Simulation summary

We ran DFT (r2SCAN) on the (0 0 1) surface of body-centered cubic molybdenum (thickness t = 9.4 Å) and found that its density of states N(E) averaged over approximately EF ± 0.2 eV is 0.890 states/eV per atom.
When the (0 0 1) surface of MnCu5 in #10 (thickness t = 12.7 Å) is calculated with DFT-PBEsol (remark: doubtful: it includes the strain energy of another functional's geometry), the specific surface energy is 1.90 J/m2.